Calculated properties

Compound	Symmetry	System	Method	Remark	Result
TiSiSb	P4/nmm, no. 129	-	r²SCAN+D3(BJ)-ATM	-	density of states within about 0.2 eV of the Fermi level 0.422 states/eV per atom
Mn₂Hg₅	P4/mbm, no. 127	(100) surface plane, 14.6 Å slab	DFT-HSE06	-	density of states within about 0.2 eV of the Fermi level 0.343 states/eV per atom; spin polarisation near the Fermi level -25.38 %; largest spin moment on one atom 4.526 μB
RhCoNiAl₃	P4mm, no. 99	(110) surface plane, 8.2 Å slab	DFT-r2SCAN	-	density of states within about 0.2 eV of the Fermi level 0.348 states/eV per atom; spin polarisation near the Fermi level -9.46 %; largest spin moment on one atom 1.069 μB
CeRu2P2	I4/mmm	-	DFT-HSE06	-	density of states within about 0.2 eV of the Fermi level 0.358 states/eV per atom
WCr2	-	(001) film, about 13 Å thick, with Mn for the outermost Cr	DFT-r2SCAN	-	density of states within about 0.2 eV of the Fermi level 0.692 states/eV per atom
Mn₂Pt₅Zn	-	slab model of the (100) surface, ~8 Å slab cut parallel to {110} of the cubic parent structure, with Fe occupying the outermost Mn sites	DFT-PBEsol	-	density of states within about 0.2 eV of the Fermi level 0.713 states/eV per atom; spin polarisation near the Fermi level 0.17 %; largest spin moment on one atom 3.740 μB
Cs₃Te₂Se₂	P-1, no. 2	-	vdW-DF3-opt1	-	density of states within about 0.2 eV of the Fermi level 0.219 states/eV per atom
Ti6Bi2N	-	(0001) film, about 14 Å thick (on the ordered crystal's own axes), with Sc for the outermost Bi	BEEF-vdW	doubtful: the cells may be in different spin or electronic states, so their differences needn't come from the stated change	density of states within about 0.2 eV of the Fermi level 1.317 states/eV per atom
ordered Ga₀.₇₅Al₀.₂₅P₀.₂₅Sb₀.₇₅	P3m1, no. 156	-	DFT-PBEsol	-	density of states within about 0.2 eV of the Fermi level 0.030 states/eV per atom; shear modulus (Hill average) 33.10 GPa; Young's modulus (Hill average) 83.53 GPa; elastic constant C11 106.9 GPa; elastic constant C12 39.37 GPa; elastic constant C13 27.12 GPa
Ni7GaAs2	I4/mmm	(100) surface, 5.4 Å film	r²SCAN+rVV10	doubtful: the cells may differ in a second way, such as a distortion that only some of them made, so their differences needn't come from the stated change	density of states within about 0.2 eV of the Fermi level 0.708 states/eV per atom
Ba2Cu4Zn5	C2/m	(001) surface, 18.7 Å film	r²SCAN+SOC	-	density of states within about 0.2 eV of the Fermi level 0.476 states/eV per atom
Ag₄Cu	I4/m, no. 87	(101) surface plane, 10.0 Å slab	DFT (LDA)	doubtful	density of states within about 0.2 eV of the Fermi level 0.332 states/eV per atom
MgTi₂Pt₂	P4/mbm, no. 127	-	OFR2	-	density of states within about 0.2 eV of the Fermi level 0.563 states/eV per atom
ordered Ba₀.₈Sr₀.₂Zn	P4/mmm, no. 123	(110) surface plane, 8.4 Å slab	DFT-PBEsol	-	density of states within about 0.2 eV of the Fermi level 0.902 states/eV per atom
CaMgAuIn	Cmc2₁, no. 36	-	DFT-HSE06	-	density of states within about 0.2 eV of the Fermi level 0.337 states/eV per atom
Ag₃O₄ (trisilver tetroxide)	-	slab model of the (010) surface, thickness ≈ 9 Å, S substituted for the outermost O	BLYP	-	density of states within about 0.2 eV of the Fermi level 0.385 states/eV per atom
Ni₄AgAl₅	P4/mmm, no. 123	(110) surface plane, 6.1 Å slab	HSE03	-	density of states within about 0.2 eV of the Fermi level 0.357 states/eV per atom
Rb₂TaCl₆	Fm-3m, no. 225	(111) surface plane, 23.0 Å slab	DFT (LDA)	-	density of states within about 0.2 eV of the Fermi level 1.081 states/eV per atom
TaW4Mo5	P4/mmm	(101) surface, 6.2 Å film	DFT-HSE06	doubtful	density of states within about 0.2 eV of the Fermi level 0.566 states/eV per atom
PdNiCu4	P4/mmm	-	BEEF-vdW	-	density of states within about 0.2 eV of the Fermi level 0.450 states/eV per atom
Cr3Fe	R-3m	(0001) surface, 6.4 Å film	DFT-r2SCAN	doubtful	density of states within about 0.2 eV of the Fermi level 0.778 states/eV per atom; spin polarisation near the Fermi level 3.71 %; largest spin moment on one atom 3.469 μB
HfTiN2	R-3m	(11-20) surface, 7.7 Å film	DFT-r2SCAN	-	density of states within about 0.2 eV of the Fermi level 0.555 states/eV per atom
V₈Ir	I4/mmm, no. 139	(100) surface plane, 17.8 Å slab	DFT-r2SCAN	-	density of states within about 0.2 eV of the Fermi level 1.081 states/eV per atom
Rb2WF4Cl2	C2/m	-	optPBE-vdW	-	density of states within about 0.2 eV of the Fermi level 1.180 states/eV per atom
La₅Ir₂	C2/c, no. 15	(001) surface plane, 10.9 Å slab	DFT-PBEsol	-	density of states within about 0.2 eV of the Fermi level 1.171 states/eV per atom
TaRh	P4/nmm	(001) surface, 6.0 Å film	DFT-r2SCAN	doubtful	density of states within about 0.2 eV of the Fermi level 1.052 states/eV per atom
ScZnIn₂	-	slab model of the (001) surface, film thickness ca. 7 Å, {0001} surface in the underlying hexagonal setting, Hg substitution at the outermost In positions	TM	-	density of states within about 0.2 eV of the Fermi level 0.572 states/eV per atom
ordered ScTe₀.₅Se₀.₅	P-6m2, no. 187	(11-20) surface plane, 9.7 Å slab	DFT-r2SCAN	-	density of states within about 0.2 eV of the Fermi level 0.709 states/eV per atom
LaNiAs₂	P4/nmm, no. 129	(100) surface plane, 7.9 Å slab	DFT-PBEsol	-	density of states within about 0.2 eV of the Fermi level 0.803 states/eV per atom
HfAu₄Ga	Cmmm, no. 65	(100) surface plane, 9.8 Å slab	HSE12s	-	density of states within about 0.2 eV of the Fermi level 0.357 states/eV per atom
La3AuAg3	Imm2	(100) surface, 5.6 Å film	DFT-PBEsol	-	density of states within about 0.2 eV of the Fermi level 0.832 states/eV per atom
SrAg₂Zn	R3m, no. 160	-	MS-B86bl	-	density of states within about 0.2 eV of the Fermi level 0.422 states/eV per atom; mean Fermi velocity 7.853 10⁵ m/s